Computed values

PBEsol predicts that MgGeSb₂ [P3m1] has a DOS near EF (about ±0.2 eV) of 0.445 states/eV per atom and a ⟨vF⟩ of 3.467 10⁵ m/s.
MGGAC predicts that a (110)-oriented film of CoIr₂ (t_film ≈ 9 Å, surface ∥ parent {100}_cubic) has a DOS near EF (about ±0.2 eV) of 1.218 states/eV per atom, a spin polarization near EF of -9.01 % and a highest spin moment of any atom of 2.074 Bohr magnetons.
HISS gives a (112̄0)-oriented film of MoScC₂ (ca. 8 Å thick, in the ordered crystal's own setting, outermost Sc sites occupied by Lu) a DOS near EF (about ±0.2 eV) of 0.115 states/eV per atom, a spin polarization near EF of 98.67 % and a highest spin moment of any atom of 0.882 Bohr magnetons.
PBEsol predicts that SnAg₃ [P6₃/mmc] has a DOS near EF (about ±0.2 eV) of 0.261 states/eV per atom.
rev-vdW-DF2 gives a (100)-oriented film of TaHf₂Si₂ (ca. 14 Å thick, in the ordered crystal's own setting, outermost Hf sites occupied by Nb) a DOS near EF (about ±0.2 eV) of 0.745 states/eV per atom.
PBEsol predicts that AlZn₂La₃ (110) [P4/mmm] (film thickness 5.2 Å) (remark: doubtful) has a DOS near EF (about ±0.2 eV) of 1.304 states/eV per atom.
r2SCAN predicts that Ti₅C₄O (001) [Immm] (film thickness 15.2 Å) has a DOS near EF (about ±0.2 eV) of 0.260 states/eV per atom.
LDA gives GaZr₂N (112̄0) [R3m] (film thickness 4.8 Å) a DOS near EF (about ±0.2 eV) of 0.658 states/eV per atom.
r²SCAN+SOC gives the (100) surface of CaIrPtSi2 [P4/nmm] (6.1 Å film) a DOS near EF (about ±0.2 eV) of 0.488 states/eV per atom.
r2SCAN predicts that the (10-10) surface of SrIrRh2Ga4 [R-3m] (6.1 Å film) has a DOS near EF (about ±0.2 eV) of 0.545 states/eV per atom.
HSE06 gives a (110) film of HfZrAg2 (about 7 Å thick, with Ti for the outermost Zr) a DOS near EF (about ±0.2 eV) of 0.496 states/eV per atom, a spin polarization near EF of 7.82 % and a highest spin moment of any atom of 1.449 Bohr magnetons.
HSE06 gives the (110) surface of PdNi4 [I4/m] (4.0 Å film) a DOS near EF (about ±0.2 eV) of 0.272 states/eV per atom, a spin polarization near EF of -8.02 % and a highest spin moment of any atom of 1.024 Bohr magnetons.
r2SCAN predicts that Co₂ZrY₂ [Immm] has a DOS near EF (about ±0.2 eV) of 0.810 states/eV per atom.
LDA predicts that CuPdZrMg (110) [F4̄3m] (film thickness 11.3 Å) (remark: doubtful) has a DOS near EF (about ±0.2 eV) of 0.795 states/eV per atom.
MVS predicts that the (100) surface of PdAu4In [C2/m] (13.0 Å film) has a DOS near EF (about ±0.2 eV) of 0.335 states/eV per atom.
HSE06 predicts that Zn₆Cu₂Mn [C2/m] (remark: not the ground state) has a DOS near EF (about ±0.2 eV) of 0.251 states/eV per atom, a spin polarization near EF of -22.90 % and a highest spin moment of any atom of 4.203 Bohr magnetons.